Calculated properties

Crystal & Space group & Case & Method & Ionization energy [eV] \\
\hline
monoclinic Cu5 O6 Ta1 & C2/m, monoclinic & (100) slab & r2SCAN+U+rVV10 & 5.6 \\
orthorhombic Pd1 Te15 Zn15 & Pmn2_1, orthorhombic & (010) slab & r2SCAN & 5.2 \\
delafossite CuCoO2 & R-3m & (01-12) surface, no spin & r2SCAN+U & 5.3 \\
monoclinic Bi1 Li3 Mg2 O6 & C2/m, monoclinic & (131) slab & r2SCAN+rVV10 & 5.6 \\
hexagonal yttrium sulfofluoride & - & (10-10) slab & r2SCAN+rVV10 & 6.5 \\
CdI2-type hafnium(IV) sulfide & - & (0001) slab & r2SCAN+rVV10 & 6.7 \\
tetragonal Cd1 F2 S2 Sr2 & P4_2/nmc, tetragonal & (104) slab & r2SCAN & 4.2 \\
monoclinic Ba1 Ca4 Te5 & C2/m, monoclinic & (31-2) slab & r2SCAN+rVV10 & 4.8 \\
Zn4TeSe2S & I-42m & (102) surface & r2SCAN & 5.9 \\
monoclinic mercuric molybdate & C2/c, monoclinic & (111) slab & r2SCAN & 7.7 \\
chalcopyrite GaAlAs2 & - & (110) slab & r2SCAN & 5.4 \\
orthorhombic Cl1 Mg1 Na1 S1 & Pnma, orthorhombic & (101) slab & r2SCAN & 5.4 \\